Simulation summary

Crystal	Symmetry	Case	Theory	Remark	Result
adsorbed XeF2 on β-Si3N4(0001) terminated with 6.0 F plus 6.0 NH per nm²	-	adsorbed without dissociation, 0.67/nm²	HSE06-D3//r2SCAN+rVV10	not checked against measurements; at best metastable, as a reacted form is lower in r2SCAN+rVV10	E_ads (negative for stable adsorption) -0.41 eV
Cp adsorbed on Al/Ni-terminated NiAl(110) precovered with 12.2 Al per nm²	-	in-plane cell area 1.64 nm²	rev-vdW-DF2	-	shortest adsorbate-to-substrate C–Al bond distance 2.02 Å; longest carbon-carbon bond length in the adsorbate 1.57 Å
CCl + I channel of gas-phase CClI dissociation	-	-	PBE0-D3(BJ)//ωB97X-D3(BJ)	not checked against measurements	BDE at 0 K 2.01 eV
gas-phase dissociation Pt(CO)2(NCMe) → Pt(CO)(NCMe) + CO	-	NCMe: acetonitrile	ωB97M-V//ωB97X-D3(BJ)	not checked against measurements	BDE at 0 K 0.62 eV
an O vacancy holding one H in amorphous In-Zn oxide (In:Zn = 1:2)	-	-	r2SCAN meta-GGA	a learned potential made the glass; not checked against measurements; the RPA puts such levels lower in energy; some of its traps are shallow in r2SCAN, and may ionise in a larger cell	site-to-site variation (standard deviation) of the +1/-1 defect level 0.25 eV; σ of ε(+1/-1) over sites, after any downhill hop at each charge 0.22 eV
ZrO2 (polar orthorhombic Pca2₁) doped with Ca on 3.12% of the cation sublattice and charge-balanced by vacancies on 1.56% of O sites	-	Zr31CaO63 SQS (one configuration), (001) film, in-plane strain -3% biaxial, single domain, long axis labelled 1, polarization axis labelled 3 with its sense taken from the fluorite parent	r2SCAN+rVV10	not checked against measurements	piezoelectric stress coefficient e31 -0.23 C/m²; piezoelectric stress coefficient e32 -2.27 C/m²; piezoelectric stress coefficient e15 0.06 C/m²; piezoelectric stress coefficient e24 0.85 C/m²
InGaZnO4 quenched into the amorphous state at 270 K ps⁻¹	-	In atom (neighbours O at 2.05, 2.13, 2.14, 2.15 and 2.27 Å; nearest metal Ga at 2.99 Å; 3.97 Å from the defect) at an O vacancy holding one H (charge 0; as H on metal; the missing O was bonded to 2 In and 1 Zn; nearest metals In at 1.8 Å, In at 2.0 Å, In at 2.6 Å, Ga at 3.2 Å and Ga at 3.3 Å)	LAK on r2SCAN geometries	not checked against measurements; a learned potential made the glass; the isotropic part lacks core polarization; this form is never the stable one in HSE06	¹¹⁵In isotropic hyperfine coupling constant 423 MHz; ¹¹⁵In HFCC (smallest-magnitude principal component) 387 MHz; middle eigenvalue of the In-115 hyperfine matrix (ordered by magnitude) 389 MHz; principal hyperfine parameter A_ii of ¹¹⁵In (largest in magnitude) 492 MHz
clean (110) surface of RuAl	-	Cl atom (bonded to Si; one of 2 alike) of intact adsorbed SiCl4, surface concentration Γ = 1.00 nm⁻²	r2SCAN ΔSCF on r2SCAN+rVV10 geometries	not checked against measurements; at best metastable, as a reacted form is lower; a charge-transfer final state, so the main line may lie higher	chemical shift of the chlorine 2p3/2 binding energy relative to chlorine bonded to silicon in SiCl4 vapour, corrected by adding the work function of the adsorbate-free surface -1.09 eV; final-state term of ΔBE(Cl 2p3/2) vs. Cl bonded to Si in gas-phase SiCl4, after adding the work function Φ of the adsorbate-free surface -1.96 eV
alpha-Al2O3	R-3c	F on O's site, charge +1, no free-carrier scattering, 1e20 defects/cm³	HSE06 (partly with r2SCAN force constants) + T-matrix and Boltzmann transport	the same calculation in r2SCAN missed its lab check on dopants that give free carriers; the defect's scattering is probably a little low	phonon thermal conductivity normal to the c-axis at 300 K 34.4 W/(m K); lattice contribution to the thermal conductivity in the c direction at 300 K 36.1 W/(m K)
cubic Mo	Im-3m, no. 229	kink in a ledge lying along [1-11] on the (110) surface plane, calculated on vicinal (11 7 -2) with 8.6 Å wide terraces and a kink–kink distance of 7.2 Å, no reconstruction	DFT (PBEsol)	-	reduction in kink energy due to relaxation 97 meV; number of missing neighbors within 3.25 Å per kink, in excess of those of the straight step 0.67
cubic Al3Sc	Pm-3m, no. 221	freestanding [100]-oriented nanowire, 2.16 nm in diameter,, 88 atoms/cell, cell formula Al66Sc22, 300 K, I ∥ wire axis	r2SCAN meta-GGA	not checked against measurements; the k-mesh may miscount a channel	G_ball 17.0 G₀; conductance per unit cross-section in the ballistic limit 0.360 ×10¹⁵ S/m²; ballistic conductance per area normalized to the bulk value 0.619; CRTA conductivity divided by the bulk value at identical τ 0.354
isolated Ni⁰–Sb⁰ atom pair	-	lowest-lying state found, measured from the free-atom dissociation limit	scalar-relativistic LDA	not checked against measurements	interaction energy ΔE_int at 2.2 Å -3.488 eV